the WF3⁺ + OH⁻ channel in the electron-impact ion-pair dissociation of gas-phase WF3(OH) was studied in r²SCAN-D4//ωB97X-D3(BJ) (remark: not checked against measurements; a ground state's spin is unsure), where its thermochemical threshold energy at 0 K equals 11.27 eV.
Within LAK on r²SCAN geometries, an O atom (bonded to 3 In and 1 Ga; 3.72 Å from the defect) at an O vacancy holding two H (charge +2; as one H on metal and a hydroxyl; the missing O was bonded to 2 Ga and 1 Zn; nearest metals Ga at 1.7 Å, Zn at 1.9 Å, Ga at 2.5 Å, Ga at 3.1 Å and In at 3.5 Å) in In-Ga-Zn oxide (amorphous, 1:3:2 metal atomic ratio) (remark: such values missed their lab check; a learned potential made the glass; the sign means little, as η is near 1) is found to have a quadrupole coupling C_Q of ¹⁷O of 2.54 MHz.
substitutional Cl at the Ru site 4.2 Å below the Al/Ru-terminated RuAl(110) surface was studied in rev-vdW-DF2 (remark: this method missed its lab check on pure metals), where its substitution energy (Cl taken from gaseous HCl minus ½ H2, Ru returned to solid Ru) equals 3.17 eV.
Within r²SCAN + defect scattering theory, substitutional vanadium on the Si site in CoSi2 in Fm-3m, cubic (remark: not checked against measurements) is found to have a residual resistivity in the dilute limit of 9.86 μΩ cm per at.%.
SiCl3I(ads) on NiSi2(111) with Si termination was studied in r²SCAN+rVV10//rev-vdW-DF2 (remark: the same calculation in rev-vdW-DF2 missed its lab check), where its adsorption energy (negative if bound) equals -0.51 eV and its formation energy (against HCl(g), SiH4(g), HI(g) and H2(g)) equals -3.65 eV.
Within r²SCAN+rVV10, the band of the antisymmetric Ge-H stretch of GeH3 bonded to Si (4 modes per cell) at the reacting site after the step Ge2H6(g) → GeH3* + GeH3* (at the two atoms of one dimer (bare Si and bare Si)) on Si0.25Ge0.75(001)-2×1:H (termination intact outside the reaction site) (simulation cell of 2.5 nm²) (remark: not checked against measurements; this method's intensities are noisy on Si and Ge, and weak ones by twofold or more; the product may have lower forms) is found to have an infrared intensity (per cell, field normal to the surface) of 26 km/mol.
a short-circuited WSi2(001)/HfO2(001)/WSi2(001) capacitor with a ferroelectric Pca2_1 film and Si-terminated electrodes (8 cation planes thick, tetragonal WSi2 strained to fit the film, abrupt single-domain model, polarization counted from cubic fluorite, planes counted from the interface that the polarization points away from) was studied in r²SCAN+rVV10 (remark: not checked against measurements), where its out-of-plane polar cation-anion offset in cation plane 2 equals 0.31 Å, its out-of-plane polar cation-anion offset in cation plane 3 equals 0.32 Å, its out-of-plane polar cation-anion offset in cation plane 4 equals 0.32 Å, its out-of-plane polar cation-anion offset in cation plane 5 equals 0.33 Å, its out-of-plane polar cation-anion offset in cation plane 6 equals 0.34 Å and its out-of-plane polar cation-anion offset in cation plane 7 equals 0.35 Å.
Within transition-state theory on HSE06-D3(BJ)//r²SCAN+rVV10, the reaction N-H* + HfI4 → N-HfI3* + HI on β-Si3N4(0001) surface terminated with 6.0 OH nm⁻² and 6.0 NH nm⁻² (1.50 nm² slab cell, gas phase at 10 Pa) (remark: r2SCAN+rVV10 missed its lab check on sticking probabilities; includes a surface proton's move; other bonds change too; the saddle may be that of another motion; the slab has a lower form; with estimated vibrations) is found to have a log10 of the net rate per site in s⁻¹, ignoring competing reactions (150 °C) of -15.1, a log10 of the net rate per site in s⁻¹, ignoring competing reactions (250 °C) of -9.7, a log10 of the net rate per site in s⁻¹, ignoring competing reactions (350 °C) of -6.0 and a log10 of the net rate per site in s⁻¹, ignoring competing reactions (450 °C) of -4.6.
Within HISS, an interstitial N2 molecule in amorphous In-Ga-Zn oxide (In:Ga:Zn = 1:1:2) (at a site beside a void where it rests at charge 0 as an N2 molecule, with N bonded to no metal, and N bonded to no metal, Fermi level at the conduction band minimum, against N2 gas) (remark: a learned potential made the glass; not checked against measurements; without dispersion; one site in one model) is found to have a formation energy (charge 0) of 0.55 eV.
The metal atom (of those within 4 Å) whose 1s level changes most at interstitial H (charge +1) in reduced-density amorphous InGaZnO4 (ρ = 4.75 g cm⁻³) was studied in r²SCAN ΔSCF (remark: not checked against measurements; a learned potential made the glass; without the cell's charged background, about 0.2 eV higher per unit of positive charge; some sites include a lasting rearrangement of the glass), where its core-level Ga 2p binding-energy shift (relative to its element's mean in the defect-free film, mean over 10 sites where that is Ga) equals 0.28 eV, its core-level Ga 2p binding-energy shift (relative to its element's mean in the defect-free film, lowest of 10 sites where that is Ga) equals -0.32 eV, its core-level Ga 2p binding-energy shift (relative to its element's mean in the defect-free film, highest of 10 sites where that is Ga) equals 0.96 eV, its core-level In 3d binding-energy shift (relative to its element's mean in the defect-free film, mean over 11 sites where that is In) equals 0.35 eV, its core-level In 3d binding-energy shift (relative to its element's mean in the defect-free film, lowest of 11 sites where that is In) equals 0.04 eV and its core-level In 3d binding-energy shift (relative to its element's mean in the defect-free film, highest of 11 sites where that is In) equals 0.71 eV.
Within r²SCAN, near-interface oxygen vacancy in a-HfO2/a-InGaZn4O7 (2.7 Å from interface 1 in a-InGaZn4O7, coordinated by 1 Ga and 3 Zn) (remark: one site in one model; includes a wider rearrangement of the stack; not converged with the cell's size; a lower structure may be missing; the same calculation in HSE06 missed its lab check) is found to have an effective correlation energy U (charge +1) of -1.31 eV.
The reaction [C4H7O2]* + Ru(tmm)(CO)3 → [C4H7O2]Ru(tmm)(CO)2* + CO (Ru(tmm)(CO)3 = tricarbonyl(trimethylenemethane)ruthenium) at a full inhibitor layer of butanoic acid (bound by nPrCOOH + OH* → C4H7O2* + H2O; 3.4 per nm²) on non-crystalline SiO2 with 4.1 surface OH groups per square nanometer (supercell area of 1.45 nm²) was studied in r²SCAN+rVV10 (remark: not checked against measurements; one patch of a glass that a learned potential made; the slab has a lower form), where its reaction energy (from the separated reactants to the adsorbed products) equals 0.88 eV and its reaction energy (from the separated reactants to the separated products) equals 1.09 eV.
the aqueous cleavage of the Si-Si bond of Si(OSiH3)3-SiH3 (a cluster model of silicon under its native oxide) by F⁻ (3 additional explicit water molecules, 1 M etchant, associative mechanism) was studied in ωB97M-V/SMD//B3LYP-D4 (remark: this method missed its lab check), where its electronic energy of the product complex relative to the separated reactants equals -167.2 kJ/mol.
Within LDA, co-substituted layered hexagonal GaN (no buckling allowed) with Mg at a cation fraction of 8.33% and O at an anion fraction of 8.33% (zero external stress, random alloy modelled by one Ga44Mg4N44O4 SQS) (remark: not checked against measurements) is found to have an energy relative to the wurtzite phase of 408.8 meV per formula unit.
Within B2GP-PLYP-D3(BJ)//ωB97X-D3(BJ), gaseous Ti(OEt)2⁻ (doublet, anion of: diethoxotitanium) (remark: spin-contaminated) is found to have an electronic energy of the quartet relative to the doublet of 0.66 eV.
Within r²SCAN, substitutional Ag on the Al site in ordered In0.25Al0.75P in P-43m, cubic (chemically ordered alloy) (remark: this charge state isn't settled) is found to have a distance from the Ag atom to its nearest neighbour, P (charge 0) of 2.47 Å and a displacement of the Ag atom from the lattice site (charge 0) of 0.03 Å.
the reaction Mo(NH2)(CO)* → Mo(CO)* + NH2* on Mo/N-terminated β-Mo2N(001) was studied in optB88-vdW//rev-vdW-DF2 (remark: the same calculation in rev-vdW-DF2 missed its lab check), where its activation barrier from the adsorbed reactant equals 1.05 eV.
Within optB88-vdW//r²SCAN+rVV10, the reaction HfCl4 → HfCl3* + Cl* at a full inhibitor layer of thiophene (bound by thiophene → C4H4S*; 2.5 per nm²) on bare Ru(0001) (1.57 nm² cell) (remark: not checked against measurements; an unconfirmed saddle) is found to have a transition-state energy (relative to the separated reactants) of -0.66 eV, an activation barrier (from the adsorbed state) of 0.30 eV and a shift of the transition-state energy by the inhibitor (inhibited less uninhibited surface, each at its best site) of 1.59 eV.
the reaction Co(PF3)* → Co* + PF3* on Co/Si-terminated CoSi(100) precovered with 15.4 Si per nm² (A = 1.17 nm²) was studied in rev-vdW-DF2 (remark: this method missed its lab check on clean surfaces' barriers; the surface itself rearranges; the layer rearranges into a higher form than its reference, and a lower one may exist; the barrier may be too high, as the path starts above the reactants' lowest state), where its activation barrier from the adsorbed reactant equals 0.94 eV and its reverse activation barrier from the separately adsorbed products equals 0.43 eV.
Within r²SCAN-D4//ωB97X-D3(BJ), the gas-phase dissociative electron attachment e⁻ + Bi(OMe)3 → Bi(OMe)2⁻ + OCH3 (remark: not checked against measurements) is found to have a thermochemical threshold energy at 0 K of 1.19 eV.
Within PBEsol + harmonic transition-state theory on rescaled r²SCAN geometries and vibrations, H_{i} migration in Ti2CN in I41/amd, tetragonal (direction of maximum diffusivity [001], in H2 at 1 bar, extrapolated from infinite dilution, quantum tunneling and compound phases not considered) (remark: not checked against measurements) is found to have a log10 of the permeability in atoms/(m s) (100 °C) of -6.6, a log10 of the permeability in atoms/(m s) (400 °C) of 4.9 and a log10 of the permeability in atoms/(m s) (800 °C) of 10.2.
Within PBEsol (partly with r²SCAN force constants) + T-matrix and Boltzmann transport, substitutional Au on the Si site in β-SiC (charge state 0, 3 unpaired spins, defect concentration 1e20 cm⁻³) (remark: the same calculation in r2SCAN missed its lab check; leaves out scattering by the defect's spin or reorientation; from a small supercell, whose images affect the defect strongly) is found to have a mean phonon-defect scattering rate from the force-constant change alone (2 THz) of 0.083 ns⁻¹, a mean phonon-defect scattering rate from the force-constant change alone (3 THz) of 0.49 ns⁻¹, a mean phonon-defect scattering rate from the force-constant change alone (4 THz) of 2.0 ns⁻¹, a mean phonon-defect scattering rate from the force-constant change alone (6 THz) of 41 ns⁻¹, a mean phonon-defect scattering rate from the force-constant change alone (8 THz) of 120 ns⁻¹ and a mean phonon-defect scattering rate from the force-constant change alone (12 THz) of 86 ns⁻¹.
an isolated pair of neutral Li and Fe atoms (lowest electronic state found, relative to the separate atoms) was studied in scalar-relativistic CCSD(T) (remark: not checked against measurements), where its interaction energy (0.7 Å apart) equals 62.96 eV, its interaction energy (0.8 Å apart) equals 37.46 eV, its interaction energy (0.9 Å apart) equals 22.64 eV, its interaction energy (1 Å apart) equals 14.24 eV, its interaction energy (1.1 Å apart) equals 9.075 eV and its interaction energy (1.2 Å apart) equals 5.959 eV.
The reaction SiH2CH3* + H* → SiH2* + CH4(g) (elimination from an adsorbed fragment; the group's CH3 leaves with the other site's H) at neighbouring atoms of two dimers in one row (Ge-SiH2CH3 and Ge-H) on otherwise hydrogen-covered silicon (001)-(2×1) surface (surface supercell of 2.36 nm²) was studied in transition-state theory on ωB97M-V//r²SCAN+rVV10 with a CCSD(T) cluster correction (remark: not checked against measurements), where its log10 of the rate constant of crossing the barrier in s⁻¹ (400 °C) equals -7.9, its log10 of the rate constant of crossing the barrier in s⁻¹ (600 °C) equals -3.2, its log10 of the rate constant of crossing the barrier in s⁻¹ (800 °C) equals -0.2 and its log10 of the rate constant of crossing the barrier in s⁻¹ (1000 °C) equals 1.8.